| Crystal | Case | Theory | Remark | Solute segregation energy to the lowest-energy site from a substitutional site in bulk Ta (negative if bound) [eV] |
|---|---|---|---|---|
| grain-boundary Cu in bcc Ta, S3 (112)[1$\bar{1}$0] symmetric tilt boundary | 1 solute atom per 0.80 nm² | RPBE | the same calculation in r2SCAN missed its lab check | -0.07 |